{"compound": "FeCoNi₂", "space_group": "Pmma", "system": "on the lattice of FePtNi2", "method": "AM05", "magnetic moment per atom [μ_B/atom]": 1.43}